Within LAK on r²SCAN geometries, an O atom (bonded to 3 In at 2.08 to 2.22 Å) in amorphous InGaZnO4 of low density (5.53 g/cm³) (defect-free, quenched sample 5) (remark: such values missed their lab check; a learned potential made the glass) is found to have a ¹⁷O quadrupole coupling C_Q (eQV_zz/h) of 1.96 MHz.